Simulation summary

Calculations on wurtzite AlN with Mg on 16.7% of the cation sites and V on 8.33% of the cation sites (stress-free, one quasi-random Al36Mg8V4N48 cell, uniform polarization reversal through the layered hexagonal structure) with r2SCAN+rVV10 yield a volume per cation site (at the transition state) of 20.33 Å³, a c/a ratio (at the transition state) of 1.301 and a computed band gap (at the transition state) of 0.3 eV.

With DD-PBE0 on HSE06 geometries, we obtain for tantalum substituting for silicon in β-Si$_{3}$N$_{4}$ (charge 0, spin 1/2, about Cs symmetry, nucleus: Si with 4 N at 1.69 to 1.74 Å, 3.04 Å from the atom with the most spin, mean of 2 alike) (remark: the isotropic part lacks core polarization) an isotropic ²⁹Si hyperfine coupling a of -46.2 MHz and an axial ²⁹Si hyperfine coupling b (A∥ = a + 2b) of -2.81 MHz.